Task: estimate the SCAN result for vanadium trifluoride oxide [P2$_{1}$/c] (remark: doubtful: it includes the strain energy of another functional's geometry).
Answer: energy relative to the Pnc2 structure -86.43 meV/atom